Calculated properties

[DFT (r2SCAN)] V2Ru3Be (P-3m1), (21-32) surface: work function Φ = 4.20 eV